DFT results

clean ruthenium (0001) surface, reaction SiMe2(NMe2)2 → C6H17N2Si* + H* (by C-H scission; SiMe2(NMe2)2 = bis(dimethylamino)dimethylsilane), at a gas pressure of 10 Pa, in a 1.01 nm² simulation cell by transition-state theory on rev-vdW-DF2//r²SCAN+rVV10 (remark: this method missed its lab check on sticking probabilities; assumes that the H is carried off) => log10(r$_{net}$ / s⁻¹) per site at 150 °C, competing reactions neglected 4.3, log10(r$_{net}$ / s⁻¹) per site at 250 °C, competing reactions neglected 4.3, log10(r$_{net}$ / s⁻¹) per site at 350 °C, competing reactions neglected 4.2, log10(r$_{net}$ / s⁻¹) per site at 450 °C, competing reactions neglected 4.2
SiF$_{3}$N(CH$_{3}$)$_{2}$(a) → N(CH$_{3}$)$_{2}$(a) + SiF$_{3}$(a) at the Si-terminated WSi$_{2}$(112) surface, tetragonal polymorph by harmonic transition-state theory on rev-vdW-DF2 (remark: this method missed its lab check on barriers) => base-10 logarithm of the forward reaction rate constant in s⁻¹ at 200 °C 5.4, base-10 logarithm of the forward reaction rate constant in s⁻¹ at 300 °C 6.5, base-10 logarithm of the forward reaction rate constant in s⁻¹ at 400 °C 7.4, log10 of the backward rate constant in site⁻¹ s⁻¹ at 300 °C and unit coverages -1.1, log10 of the reactive uptake coefficient per gas-surface collision at T = 300 °C -4.7